Q: What does HSEsol give for orthorhombic AuScSn (Pnma)?
A: The density of states within about 0.4 eV of the Fermi level is 0.439 states/eV per atom.

Q: What does DFT-HSE06 give for Co2Pt2Cu3 (I4mm)?
A: The theoretical band gap is 0.0 eV.

Task: estimate the DFT-PBEsol result for MnFePtNi5 (Amm2) (+3% uniaxial strain along [100]).
Answer: volume 12 Å³/atom

Task: estimate the r2SCAN+D3(BJ) result for PdAu2F5 (C2/m) (+1% uniaxial strain along [100]).
Answer: lattice constant a 6.656 Å, lattice constant c 4.192 Å, density 8.097 g/cm³, mean distance to the nearest neighbour 2.043 Å and mean transverse strain -0.386 %

Q: What does DFT-HSE06 give for rhombohedral O₆ScY₃ (R3̄) (under an applied pressure of 16 GPa)?
A: The change in volume is -8.240 %.

Task: estimate the AM05 result for Mo2IrNiSi2 (F-43m) (at 8 GPa).
Answer: density of states within about 0.4 eV of the Fermi level 0.913 states/eV per atom

Q: What does DFT-PBEsol give for orthorhombic Re₃TaTi (Fmm2) (under an applied pressure of 5 GPa)?
A: The volume is 15 Å³/atom.

Q: What does r2SCAN+rVV10 give for Mo4S3 (R-3m)?
A: The formation energy is -0.2 eV/atom.

Task: estimate the PBEsol+DMFT result for monoclinic GePtTi (P2₁/m).
Answer: theoretical band gap 0.0 eV

Task: estimate the rSCAN result for B11 TiAu (P4/nmm) (+2% biaxial strain in the (001) plane).
Answer: theoretical band gap 0.0 eV

Q: What does OFR2 give for trigonal Al₃N₂P₂Sb (P3m1)?
A: The density of states within about 0.2 eV of the Fermi level is 0.194 states/eV per atom.

Q: What does HSE12s give for Pb4SSe2Te (I-42m)?
A: The volume is 41 Å³/atom.

Q: What does DFT-HSE06 give for tetragonal Ge₂Ni₂Np (P4/mmm) (+1% uniaxial strain parallel to [001])?
A: The theoretical band gap is 0.0 eV.

Task: estimate the DFT-PBEsol result for BeAg2SnSe4 (I-42m).
Answer: volume 24 Å³/atom

Task: estimate the DFT-PBEsol result for rhombohedral F₆InSb (R3̄) (biaxially strained by -0.75% in the (0001) plane).
Answer: energy relative to the unstrained cell 0.516 meV/atom and mean in-plane stress, positive in tension -0.053 GPa

Q: What does DFT-PBEsol give for orthorhombic CoGa₂La (Cmcm)?
A: The density of states within about 0.2 eV of the Fermi level is 0.963 states/eV per atom.

Q: What does DFT-r2SCAN give for TaHfW2 (Fm-3m)?
A: The bulk modulus is 220 GPa.

Q: What does DFT-PBEsol give for NiPtCuAl5 (P4mm)?
A: The volume is 14 Å³/atom.

Q: What does CAM-B3LYP give for monoclinic Co₇Li₄O₁₆ (P2₁)?
A: The largest spin moment on one atom is 2.994 μB.

Task: estimate the MACE-MPA-0 (machine-learned potential) result for monoclinic PSc₃Se₂ (C2/c) (remark: without LO-TO splitting).
Answer: highest zone-center phonon frequency 324 cm-1

Q: What does DFT (LDA) give for orthorhombic AsK₂PSi (Ima2) (-0.8% uniaxial strain parallel to [001])?
A: The theoretical smallest direct gap is 1.518 eV.

Q: What does PET-OMat-S (machine-learned potential) give for Ge3SnC4 (Pm)?
A: The formation energy is 0.9 eV/atom.

Task: estimate the RPA@r2SCAN result for hexagonal CoV₃ (P6₃/mmc).
Answer: formation energy 0.1 eV/atom

Task: estimate the vdW-DF-C09 result for LaZnGa2 (Cmcm).
Answer: theoretical band gap 0.0 eV